formula & theory & γ$_{GB}$ [J m⁻²] & GB expansion e$_{GB}$ [angstrom] \\
\hline
Cu Σ27(115) grain boundary & PET-MAD (a learned potential) & 0.778 & 0.167 \\
a (21-30) grain boundary in Ru & PET-MAD (a learned potential, grain ang: 20, relaxed ang: 14) & 1.49 & 0.225 \\